A surface In atom (bonded to 3 P, and to O of the adsorbate; 0.2 Å below the adsorbate-free surface's top heavy atom) beside the adsorbed product of the step MeOH → OMe* + H* (MeOH dissociates at a bond to H) on pristine InP(110) (surface coverage 0.68 nm⁻²) was studied in r2SCAN+rVV10 (remark: the product may have lower forms), where its minimum bond distance r_min(In–P) equals 2.52 angstrom, its maximum In–P bond length equals 2.64 angstrom and its d(In–O_ads) equals 2.02 angstrom.